Computed values

Within N12, orthorhombic Fe5Ni6Pt [Cmmm, no. 65] is found to have a net spin moment of 1.41 μB per atom.
Within LDA, rhombohedral Fe3Zn [R-3m, no. 166] is found to have a net spin moment of 0.00 μB per atom.
Within r2SCAN, orthorhombic LaMn2NSi [Cmcm, no. 63] (-1.5% strain applied along the [100] axis) is found to have a net spin moment of 0.00 μB per atom.
Within HSE06, tetragonal AsFeO6Sr2 [I4/m, no. 87] (AFM, alternating (101) planes) is found to have a net spin moment of 0.00 μB per atom.
rhombohedral FeMnO14Sb3Y3 [R-3m, no. 166] was studied in HSE06, where its net spin moment equals 0.41 μB per atom.
Within HSE06, trigonal CrS4Se2V2 [P3m1, no. 156] is found to have a net spin moment of 0.22 μB per atom.
Within PBEsol, rhombohedral Cl6In2RbTi [R3, no. 146] (ε_biax = -1.5% in the (0001) plane) is found to have a net spin moment of 0.10 μB per atom.
Within PBEsol, tetragonal MnRh2Ti [P4/mmm, no. 123] (at the lattice parameters of ScMnRh2) is found to have a net spin moment of 1.19 μB per atom.
tetragonal FeNiPt2 [P4/mmm, no. 123] (under +2.25% shear between [110] and [001]) was studied in LDA, where its net spin moment equals 1.11 μB per atom.
monoclinic Co3FeV2 [C2, no. 5] (ε_biax = +1.5% in the (001) plane) was studied in PBEsol, where its net spin moment equals 0.56 μB per atom.
trigonal Nb2Se4Te2V [P3m1, no. 156] was studied in r²SCAN+rVV10, where its net spin moment equals 0.11 μB per atom.
Within r2SCAN, monoclinic Co2Cu3Pt2 [C2/m, no. 12] (ε_biax = -0.75% in the (001) plane) is found to have a net spin moment of 0.62 μB per atom.
Within r2SCAN, tetragonal FeIn3Mn2 [P4/mmm, no. 123] is found to have a net spin moment of 0.44 μB per atom.
Within rVV10, monoclinic IrMnO4 [P2/m, no. 10] is found to have a net spin moment of 0.37 μB per atom.
Within LDA, MnFeSe2 [P-4m2] (-1.5% uniaxial strain along [001]) is found to have a net spin moment of 0.77 μB per atom.
Within OFR2, trigonal AgCl6NiRh [P-31m, no. 162] (at the lattice parameters of KNiRhCl6) is found to have a net spin moment of 0.22 μB per atom.
K2MnF5 [P4/mmm] was studied in r²SCANh (remark: not the ground state), where its net spin moment equals 0.50 μB per atom.
tetragonal Ag2MnRh5 [I4/mmm, no. 139] was studied in HSE06 (remark: not the ground state), where its net spin moment equals 0.48 μB per atom.
tetragonal CoFe3Ni4 [P4/mmm, no. 123] was studied in PBEsol, where its net spin moment equals 1.48 μB per atom.
MnCo2Al [P4/mmm] was studied in mBEEF, where its net spin moment equals 1.05 μB per atom. Experimentally, MnCo2Al (L2_1 Heusler, Fm-3m) has a saturation moment per atom of 1.01 μB.
Within MS2, cubic HfK2O6Ru [Fm-3m, no. 225] is found to have a net spin moment of 0.19 μB per atom.
Within HSE06, trigonal PtReS3Se [P3m1, no. 156] is found to have a net spin moment of 0.16 μB per atom.
Within PBEsol, D019 Fe3Ga [P63/mmc] (spins 120° order) is found to have a net spin moment of 0.00 μB per atom.
cubic FeGeIr2 [Fm-3m, no. 225] was studied in AM05, where its net spin moment equals 0.95 μB per atom.